DFT results

When cubic calcium magnesium fluoride (Ca3MgF8) [#221] is calculated with DFT-PBE, the ε_∞ (isotropic average) is 2.237, the n_∞ (orientational average) is 1.496 and the extraordinary minus ordinary refractive index is 0.000.